Calculated properties

[r2SCAN] a-InGaZnO4 at a low density of 5.53 g/cm³, 23 O atoms (those within 4 Å of the defect) at an O vacancy holding two H (charge 0; as two H on metals; the missing O was bonded to 3 In and 1 Ga; nearest metals Ga at 1.9 Å, In at 2.3 Å, In at 2.4 Å, In at 2.8 Å and Zn at 3.3 Å) (remark: not checked against measurements; a learned potential made the glass; includes a lasting rearrangement of the glass): mean initial-state chemical shift in O 1s binding energy with respect to the same sites in the defect-free host = -0.07 eV
[r2SCAN] amorphous gallium-zinc oxide (2:1 Ga:Zn), 14 O atoms (those within 4 Å of the defect) at an O vacancy holding one H (charge -1; as H on metal; the missing O was bonded to 2 Ga and 1 Zn; nearest metals Ga at 1.6 Å, Zn at 1.8 Å, Ga at 3.1 Å, Zn at 3.4 Å and Ga at 3.5 Å) (remark: not checked against measurements; a learned potential made the glass; metals trap two of the electrons; without the cell's charged background, about 0.2 eV higher per unit of positive charge): mean initial-state chemical shift in O 1s binding energy with respect to the same sites in the defect-free host = -0.09 eV
[r2SCAN] amorphous gallium-zinc oxide (1:5 Ga:Zn), 11 O atoms (those within 4 Å of the defect) at an O vacancy (charge +2; the missing O was bonded to 1 Ga and 3 Zn; nearest metals Ga at 2.0 Å, Zn at 2.1 Å, Zn at 2.6 Å, Zn at 2.7 Å and Ga at 3.2 Å) (remark: not checked against measurements; a learned potential made the glass; without the cell's charged background, about 0.2 eV higher per unit of positive charge): mean initial-state chemical shift in O 1s binding energy with respect to the same sites in the defect-free host = 0.26 eV
[r2SCAN] amorphous In-Ga-Zn oxide (In:Ga:Zn = 1:4:1), 12 O atoms (those within 4 Å of the defect) at an O vacancy (charge +2; the missing O was bonded to 1 In and 3 Ga; nearest metals Ga at 2.1 Å, Ga at 2.2 Å, Ga at 2.3 Å, In at 2.5 Å and Ga at 3.1 Å) (remark: not checked against measurements; a learned potential made the glass; includes a lasting rearrangement of the glass; without the cell's charged background, about 0.2 eV higher per unit of positive charge): mean initial-state chemical shift in O 1s binding energy with respect to the same sites in the defect-free host = 0.25 eV
[r2SCAN] amorphous In-Zn oxide (In:Zn = 2:1), 12 O atoms (those within 4 Å of the defect) at interstitial H (charge -1; as H on metal; nearest metals Zn at 1.7 Å, In at 1.9 Å, In at 2.7 Å, In at 3.1 Å and In at 3.2 Å) (remark: not checked against measurements; a learned potential made the glass; usually not the lowest form at this charge; without the cell's charged background, about 0.2 eV higher per unit of positive charge): mean initial-state chemical shift in O 1s binding energy with respect to the same sites in the defect-free host = -0.13 eV
[r2SCAN] amorphous indium-gallium oxide (2:1 In:Ga), 15 O atoms (those within 4 Å of the defect) at an O vacancy holding one H (charge +1; as H on metal; the missing O was bonded to 1 In and 2 Ga; nearest metals In at 1.6 Å, Ga at 1.9 Å, Ga at 3.2 Å, In at 3.2 Å and Ga at 3.3 Å) (remark: not checked against measurements; a learned potential made the glass; includes a lasting rearrangement of the glass; without the cell's charged background, about 0.2 eV higher per unit of positive charge): mean initial-state chemical shift in O 1s binding energy with respect to the same sites in the defect-free host = -0.08 eV
[r2SCAN] amorphous indium-gallium oxide (1:5 In:Ga), 13 non-hydroxyl O atoms (those within 4 Å of the defect) at interstitial H (charge -1; as a hydroxyl; nearest metals Ga at 2.4 Å, Ga at 2.7 Å, In at 2.7 Å, Ga at 2.8 Å and In at 3.2 Å) (remark: not checked against measurements; a learned potential made the glass; it may ionize in a larger cell; metals trap two of the electrons, and in HSE06 such forms are almost never as stable as charge +1; without the cell's charged background, about 0.2 eV higher per unit of positive charge): mean initial-state chemical shift in O 1s binding energy with respect to the same sites in the defect-free host = -0.18 eV
[r2SCAN] amorphous In-Ga oxide (In:Ga = 1:2), 13 non-hydroxyl O atoms (those within 4 Å of the defect) at interstitial H (charge -1; as a hydroxyl; nearest metals Ga at 2.5 Å, Ga at 2.5 Å, Ga at 2.5 Å, Ga at 2.6 Å and In at 2.8 Å) (remark: not checked against measurements; a learned potential made the glass; metals trap two of the electrons, and in HSE06 such forms are almost never as stable as charge +1; includes a lasting rearrangement of the glass; without the cell's charged background, about 0.2 eV higher per unit of positive charge): mean initial-state chemical shift in O 1s binding energy with respect to the same sites in the defect-free host = 0.03 eV
[r2SCAN] amorphous indium-zinc oxide (5:1 In:Zn), 14 non-hydroxyl O atoms (those within 4 Å of the defect) at interstitial H (charge -1; as a hydroxyl; nearest metals Zn at 2.4 Å, In at 2.6 Å, In at 2.6 Å, In at 2.7 Å and In at 2.9 Å) (remark: not checked against measurements; a learned potential made the glass; metals trap two of the electrons, and in HSE06 such forms are almost never as stable as charge +1; includes a lasting rearrangement of the glass; without the cell's charged background, about 0.2 eV higher per unit of positive charge): mean initial-state chemical shift in O 1s binding energy with respect to the same sites in the defect-free host = -0.03 eV
[r2SCAN] amorphous In-Ga-Zn oxide (In:Ga:Zn = 2:3:1), 12 non-hydroxyl O atoms (those within 4 Å of the defect) at interstitial H (charge -1; as a hydroxyl; nearest metals Zn at 2.4 Å, Ga at 2.6 Å, In at 2.7 Å, In at 2.8 Å and Ga at 3.0 Å) (remark: not checked against measurements; a learned potential made the glass; it may ionize in a larger cell; metals trap two of the electrons, and in HSE06 such forms are almost never as stable as charge +1; without the cell's charged background, about 0.2 eV higher per unit of positive charge): mean initial-state chemical shift in O 1s binding energy with respect to the same sites in the defect-free host = -0.09 eV
[r2SCAN] amorphous In-Ga-Zn oxide (In:Ga:Zn = 5:1:6), 10 O atoms (those within 4 Å of the defect) at an O vacancy (charge +2; the missing O was bonded to 2 In and 1 Ga; nearest metals Ga at 1.8 Å, In at 2.4 Å, In at 2.6 Å, Zn at 3.2 Å and In at 3.5 Å) (remark: not checked against measurements; a learned potential made the glass; without the cell's charged background, about 0.2 eV higher per unit of positive charge): mean initial-state chemical shift in O 1s binding energy with respect to the same sites in the defect-free host = 0.14 eV
[r2SCAN] non-crystalline Ga2O3, 11 O atoms (those within 4 Å of the defect) at an O vacancy (charge +2; the missing O was bonded to 3 Ga; nearest metals Ga at 1.8 Å, Ga at 2.1 Å, Ga at 2.4 Å, Ga at 2.8 Å and Ga at 3.3 Å) (remark: not checked against measurements; a learned potential made the glass; the structure isn't a minimum in HSE06; includes a lasting rearrangement of the glass; without the cell's charged background, about 0.2 eV higher per unit of positive charge): mean initial-state chemical shift in O 1s binding energy with respect to the same sites in the defect-free host = 0.28 eV
[r2SCAN] amorphous oxide with a metal composition of In:Ga:Zn = 4:1:1, 12 O atoms (those within 4 Å of the defect) at an O vacancy (charge 0; the missing O was bonded to 3 In and 1 Zn; nearest metals In at 1.9 Å, In at 2.2 Å, Zn at 2.5 Å, In at 2.6 Å and Ga at 3.2 Å) (remark: not checked against measurements; a learned potential made the glass): mean initial-state chemical shift in O 1s binding energy with respect to the same sites in the defect-free host = 0.04 eV
[r2SCAN] non-crystalline In2O3, 19 O atoms (those within 4 Å of the defect) at an O vacancy with one H 3.3 Å away (charge -1; as H on metal; the missing O was bonded to 3 In; the metals nearest to the vacant site are In at 1.4 Å, In at 1.9 Å, In at 2.3 Å, In at 3.1 Å and In at 3.8 Å) (remark: not checked against measurements; a learned potential made the glass; metals trap two of the electrons, and in HSE06 such forms are almost never as stable as charge +1; without the cell's charged background, about 0.2 eV higher per unit of positive charge): mean initial-state chemical shift in O 1s binding energy with respect to the same sites in the defect-free host = -0.07 eV
[r2SCAN] amorphous indium-zinc oxide (1:3 In:Zn), 13 non-hydroxyl O atoms (those within 4 Å of the defect) at interstitial H (charge -1; as a hydroxyl; nearest metals Zn at 2.5 Å, In at 2.5 Å, Zn at 2.6 Å, In at 2.7 Å and Zn at 2.7 Å) (remark: not checked against measurements; a learned potential made the glass; it may ionize in a larger cell; metals trap two of the electrons, and in HSE06 such forms are almost never as stable as charge +1; without the cell's charged background, about 0.2 eV higher per unit of positive charge): mean initial-state chemical shift in O 1s binding energy with respect to the same sites in the defect-free host = -0.01 eV
[r2SCAN] amorphous Ga-Zn oxide (Ga:Zn = 1:2), 9 O atoms (those within 4 Å of the defect) at interstitial H (charge -1; as H on metal; nearest metals Zn at 1.6 Å, Zn at 1.7 Å, Zn at 2.3 Å, Zn at 2.5 Å and Ga at 2.9 Å) (remark: not checked against measurements; a learned potential made the glass; usually not the lowest form at this charge; without the cell's charged background, about 0.2 eV higher per unit of positive charge): mean initial-state chemical shift in O 1s binding energy with respect to the same sites in the defect-free host = -0.14 eV